Calculated properties

The (100) surface of TaNb7 (I4/mmm) (9.2 Å film) was studied in r²SCAN+SOC, where its density of states within about 0.2 eV of the Fermi energy equals 1.308 states/eV per atom.
Sc5RuPd4 (P4/mmm) was studied in BEEF-vdW, where its density of states within about 0.2 eV of the Fermi energy equals 0.550 states/eV per atom.